When monoclinic CoK2Br4 (space group No. 11) is calculated with r²SCAN+U+rVV10 (remark: has imaginary modes; without LO-TO splitting), the highest optical phonon frequency at Γ is 251 cm-1.

We ran r2SCAN meta-GGA on tetragonal ordered Ba0.5Sr0.5F2 (space group No. 141) (absolute temperature 300 K) and found that its lattice thermal conductivity is 4.7 W/m·K, its κ_L (isotopically pure) is 4.7 W/m·K, its lattice thermal conductivity κ_L for 100 nm grains is 3.2 W/m·K, its lattice thermal diffusivity is 2.2 mm²/s, its isochoric volumetric heat capacity is 2.12 MJ/(m³ K) and its specific-heat-weighted anharmonic phonon linewidth in percent of frequency is 2.9.